* InGaSb₂ [Pmn2₁]: HISS computed band gap 0.59 eV [measured: Ga0.5In0.5Sb (alloy, F-43m): band gap = 0.34 eV]
* Fr₂CuAgTiTe₄ [C222]: DFT-HSE06 (remark: without LO-TO splitting) highest zone-center phonon frequency 286 cm⁻¹
* MgLaAgP₂ [P3m1]: MVS computed band gap 1.13 eV
* H3OI [R3m]: rVV10 (remark: doubtful: it relaxed to a cell whose proportions differ from the given one's by over 8%) computed smallest direct gap 3.348 eV